Calculated properties

Calculations on SrCuMg(PO4)2 in P-1 with r²SCAN yield a distance between the nearest phosphorus and oxygen atoms of 1.51 Å, a distance between the nearest copper and oxygen atoms of 1.91 Å, a distance between the nearest magnesium and oxygen atoms of 2.05 Å and a distance between the nearest strontium and oxygen atoms of 2.50 Å.
Calculations on triclinic Na<sub>3</sub>MnTi<sub>2</sub>S<sub>6</sub> in P-1, triclinic with r²SCAN yield a hole effective mass along [110] of 0.94 m_0 and a hole effective mass m<sub>h</sub>* at 9° to the [1−10] axis of 17 m_0.
Calculations on orthorhombic CsNiAcF<sub>6</sub> in Imma, orthorhombic with r2SCAN+U yield a magnitude of the Ni spin magnetic moment with spin-orbit coupling of 1.74 μ_B.
With r²SCAN, we obtain for tetragonal Ti<sub>5</sub>TaSn<sub>2</sub> in P-4m2, tetragonal a net spin moment with SOC of 4.66 μB per formula unit.
Calculations on rhombohedral La<sub>6</sub>CoIr in R-3, rhombohedral with r²SCAN yield a distance between the nearest lanthanum and cobalt atoms of 2.78 Å and a distance between the nearest lanthanum and iridium atoms of 2.87 Å.
Calculations on rhombohedral BaPtF in R-3m, rhombohedral with r2SCAN shifted to the HSE06 gap yield a n<sub>⊥c</sub> (λ = 589 nm) of 5.09 and a refractive index along the c axis at 589 nm of 2.39.
With r²SCAN, we obtain for tetragonal Mg<sub>5</sub>Cu in P4/mmm, tetragonal a shear modulus G of 24.1 GPa, a Young's modulus E of 61.5 GPa, a Poisson ratio of 0.28, a density of 2.55 g/cc, a bulk modulus (K) of 45.5 GPa and a universal elastic anisotropy index of 1.4.
With r2SCAN+U, we obtain for monoclinic U<sub>2</sub>ClF<sub>6</sub> in C2/m, monoclinic a magnitude of the U spin magnetic moment with spin-orbit coupling of 2.02 μ_B and a net spin moment with SOC of 4.78 μB per formula unit.
Calculations on orthorhombic Ca<sub>6</sub>Pd<sub>5</sub>Sn in Immm, orthorhombic with r²SCAN yield a distance between the nearest calcium and palladium atoms of 3.02 Å and a distance between the nearest calcium and tin atoms of 3.15 Å.
With HSE, we obtain for Rb2Na4Be2O5 in P42/mnm a theoretical bandgap of 4.14 eV.
With HSE, we obtain for Li7SbO6 in P1 a theoretical minimum direct energy gap of 5.67 eV, a theoretical band gap with SOC of 5.63 eV and a theoretical smallest same-k valence-to-conduction gap with SOC of 5.67 eV.
Calculations on monoclinic Cu<sub>8</sub>Fe<sub>2</sub>O<sub>5</sub>(PO<sub>4</sub>)<sub>4</sub> in C2/m, monoclinic with r2SCAN+U yield a formation enthalpy of -1.64 eV atom⁻¹.
With r²SCAN, we obtain for trigonal Sc<sub>3</sub>Ni<sub>8</sub>Bi in P3m1, trigonal a ρ × λ (worst axis) of 43.8 ×10⁻¹⁶ Ω m².
Calculations on hexagonal CrW<sub>3</sub>S<sub>8</sub> in P-6m2, hexagonal with r2SCAN+rVV10 yield a mean Cr Bader volume of 9.0 Å^3, a mean W Bader volume of 12.6 Å^3 and a mean S Bader volume of 21.0 Å^3.
Calculations on monoclinic Ca<sub>2</sub>PdZn in P2<sub>1</sub>/m, monoclinic with r²SCAN yield a Zn quadrupolar coupling constant C<sub>Q</sub> (absolute value) of 16.7 MHz and a highest ν<sub>NQR</sub>(Zn) of 4.72 MHz.
With r2SCAN+SOC, we obtain for monoclinic KNbOI<sub>4</sub> in C2, monoclinic a spin-splitting energy ΔE (VB) of 45 meV, a conduction-band spin splitting Δ<sub>c</sub> of 8 meV and a spin-splitting coefficient α<sub>CB</sub> of 0.11 eV Å.
With r²SCAN, we obtain for monoclinic LaFeN<sub>3</sub> in C2/m, monoclinic an elastic constant C<sub>44</sub> of 17.0 GPa, an elastic constant C<sub>55</sub> of 8.8 GPa, an elastic constant C<sub>66</sub> of 3.6 GPa, an elastic constant C<sub>15</sub> of 0.0 GPa, an elastic constant C<sub>25</sub> of -1.1 GPa and an elastic constant C<sub>35</sub> of 4.9 GPa.
Calculations on tetragonal Sr<sub>2</sub>EuCu<sub>2</sub>NbO<sub>8</sub> in I4/mcm, tetragonal with r²SCAN yield a pressure derivative of the band gap of -1.4 meV/GPa, a theoretical slope of E<sub>g</sub> versus the natural logarithm of volume of 0.19 eV, a theoretical V(∂E<sub>g</sub>^dir/∂V) of 0.17 eV, a d ln M/d ln V of 0.15 and a bulk modulus (K) of 139 GPa.
With r²SCAN, we obtain for orthorhombic Ca<sub>2</sub>Pd<sub>2</sub>P in Immm, orthorhombic an unscreened free-carrier plasma energy ħω_p of 3.69 eV, a lowest principal unscreened plasma frequency of 0.34 eV, a lowest plasmon energy ħω_pl of 11.27 eV, an interband threshold energy E<sub>ib</sub> of 0.40 eV, a solar energy absorption of an opaque layer of 51 % and a daylight transmittance of a 10 nm film of 27 %.
With r²SCAN, we obtain for tetragonal ZrTa<sub>4</sub>Mn<sub>5</sub> in P4/mmm, tetragonal a volume-normalized absorption cross section of a small nanosphere in water (400–700 nm) of 7.0 μm²/μm³ and a volume-normalized absorption cross section of a small nanosphere in water (700–1350 nm) of 2.8 μm²/μm³.
With HSE, we obtain for rhombohedral Ca<sub>4</sub>CdF<sub>10</sub> in R-3m, rhombohedral a theoretical bandgap of 6.94 eV.
Calculations on Bi2MnRuO8 in Cmmm with r2SCAN+U yield a formation enthalpy of -1.29 eV atom⁻¹.
Calculations on cubic Nb<sub>6</sub>CoGa in Pm-3, cubic with r²SCAN yield a Nb atomic magnetic moment μ(Nb) of 0.00 μ_B.
With r2SCAN+rVV10, we obtain for monoclinic Sn<sub>6</sub>PTe<sub>3</sub>Se<sub>2</sub> in C2/m, monoclinic an occupied Te 5s band centre relative to E<sub>F</sub> of -11.41 eV, a Te 5p orbital occupancy per atom of 4.3, an occupied Te 5p band centre relative to E<sub>F</sub> of -2.93 eV, a Se 4p orbital occupancy per atom of 4.5 and an occupied Se 4p band centre relative to E<sub>F</sub> of -3.31 eV.
With r²SCAN, we obtain for tetragonal YNb<sub>2</sub>Ru<sub>2</sub> in I4/mmm, tetragonal a shortest Ru–Ru distance of 2.53 Å, a distance between the nearest niobium and ruthenium atoms of 2.57 Å and a distance between the nearest yttrium and ruthenium atoms of 3.34 Å.
With r²SCAN, we obtain for Y2Zn3Si in Pmm2 an imaginary dielectric function ε<sub>2</sub> (interband only) at 3 eV of 7.7 and an imaginary dielectric function ε<sub>2</sub> (interband only) at 5 eV of 9.8.
With r²SCAN, we obtain for monoclinic Li<sub>2</sub>CuBr<sub>4</sub> in C2/m, monoclinic an energy above the ground-state hull of 22 meV atom⁻¹, an atomisation energy per atom of 2.93 eV atom⁻¹ and a density of 4.07 g/cc.
With r²SCAN, we obtain for argyrodite Ag<sub>7</sub>PSe<sub>6</sub> a mean Ag Bader volume of 20.8 Å^3, a mean P Bader volume of 14.7 Å^3 and a mean Se Bader volume of 26.3 Å^3.
With r2SCAN+rVV10, we obtain for monoclinic C<sub>4</sub>H<sub>2</sub>O<sub>4</sub>N<sub>2</sub> in P2<sub>1</sub>/c, monoclinic an elastic constant C<sub>11</sub> of 35.7 GPa, an elastic constant C<sub>12</sub> of 22.8 GPa, an elastic constant C<sub>13</sub> of 17.0 GPa, an elastic constant C<sub>22</sub> of 47.3 GPa, an elastic constant C<sub>23</sub> of 17.1 GPa and an elastic constant C<sub>33</sub> of 35.8 GPa.
With r2SCAN+rVV10, we obtain for orthorhombic RbAuTe in Pmma, orthorhombic a shear modulus G of 9.5 GPa, a Young's modulus E of 24.3 GPa, a Poisson ratio of 0.29, a density of 6.41 g/cc, a bulk modulus (K) of 18.4 GPa and a universal elastic anisotropy index of 1.0.
With r²SCAN, we obtain for tetragonal MoFe<sub>4</sub>Al<sub>3</sub> in P4/mmm, tetragonal a mean atomic volume of 12.8 Å3/atom.
Calculations on YSc2S in R3m with r²SCAN yield an imaginary dielectric function ε<sub>2</sub> (interband only) at 3 eV of 7.3 and an imaginary dielectric function ε<sub>2</sub> (interband only) at 5 eV of 4.8.